Computed values

| crystal | symmetry | system | functional | remark | planar fault energy [mJ/m²] |
|---|---|---|---|---|---|
| InN (indium mononitride) | P6₃mc | I1 stacking fault on (0001), p-type, carrier concentration 10×10²⁰ cm⁻³ | PBEsol on r²SCAN geometries | not checked against measurements | 33.5 |
| BeSe (beryllium selenide) | F4̄3m | intrinsic stacking fault (ISF) on (111) | LDA on r²SCAN geometries | - | 28.2 |